Calculated properties

At the r2SCAN level, the sodium gold lead selenide NaAuPbSe2 [#13] shows an electron effective mass of 0.32 m_e.

According to BEEF-vdW, Tl3SeF [#11] has an electron effective mass of 0.28 m_e.

According to MS0, the barium bismuth oxide BaBi2O4 [#12] has an electron effective mass of 0.42 m_e.

At the r2SCAN+rVV10+SOC level, the hafnium titanium tin sulfide Hf2Ti2SnS10 [#12] (remark: doubtful) shows an electron effective mass of 0.74 m_e.

At the r2SCAN level, hexagonal YGaO3 [#185] shows an electron effective mass of 0.40 m_e.

At the mTASK level, the sodium beryllium phosphide NaBeP [#187] (remark: doubtful) shows an electron effective mass of 0.74 m_e.

According to PBEsol, the strontium magnesium titanium oxide SrMg2Ti2O7 [#8] (remark: doubtful) has an electron effective mass of 1.12 m_e.

According to TASK, CsCdInP2 [C2/m] has an electron effective mass of 0.35 m_e.

At the r2SCAN+rVV10 level, Sr6S5Se [#12] (remark: doubtful) shows an electron effective mass of 0.41 m_e.

At the PBEsol level, Hf3SiO8 [#71] shows an electron effective mass of 0.79 m_e.

According to HSE06, Cs2HfBr4ClI [#107] (remark: doubtful) has an electron effective mass of 1.61 m_e.

According to r2SCAN, CuBSe2 [#33] has an electron effective mass of 0.53 m_e.